{"compound": "CdMgSSe", "space_group": "P3m1", "system": "+1.5% biaxial strain in the (0001) plane", "method": "HSE06@PBE", "calculated band-gap energy [eV]": 2.41}
{"compound": "S6SnTaTi", "space_group": "P3m1", "method": "DFT (r2SCAN)", "calculated band-gap energy [eV]": 0.00}
{"compound": "shandite (Ni3Pb2S2)", "system": "under biaxial strain of +3% in the (0001) plane", "method": "hybrid DFT (HSE06)", "calculated band-gap energy [eV]": 0.00}
{"compound": "MnP-type PtSi", "system": "uniaxially strained by +2% along [100]", "measured": "unstrained PtSi (B31, Pnma): band gap 0 eV (a metal, no gap)", "method": "DFT (PBEsol)", "calculated band-gap energy [eV]": 0.00}
{"compound": "RhTa2", "space_group": "I4/mcm", "method": "revTPSS", "calculated band-gap energy [eV]": 0.00}
{"compound": "AsGa4P3", "space_group": "Cm", "measured": "GaP0.75As0.25 (alloy, F-43m): band gap 2.12 eV (300 K, indirect, single-crystal epitaxial film, optical measurement)", "method": "HSE06@PBE", "calculated band-gap energy [eV]": 2.16}
{"compound": "Cl2IPSc2", "system": "free-standing 2D crystal, in-plane strain: +3%, biaxial", "method": "HSEsol", "calculated band-gap energy [eV]": 2.05}
{"compound": "AlF3", "space_group": "R-3c", "system": "lattice parameters set to RhF3 values", "measured": "unstrained AlF3 (R-3c): band gap 11.0 eV (approximate value)", "method": "DFT (PBE)", "calculated band-gap energy [eV]": 6.80}